Simulation summary

compound  case  functional  remark  C_Q (e²qQ/h) of ¹⁷O [MHz]
amorphous InGaZnO4  O atom (bonded to 3 In; 3.66 Å from the defect) at an O vacancy holding one H (charge +1; as H on metal; the missing O was bonded to 2 In and 1 Ga; nearest metals Ga at 1.9 Å, In at 2.1 Å, In at 2.7 Å, In at 3.5 Å and In at 3.6 Å)  HSE06 on r²SCAN geometries  such values missed their lab check; a learned potential made the glass  4.90